Calculated properties

Within LDA, the neutral point defect Pb_Hg in PbHgSTe (No. 160) (vs. pure elements, 32 atoms/cell) is found to have a ΔE_f of 0.12 eV.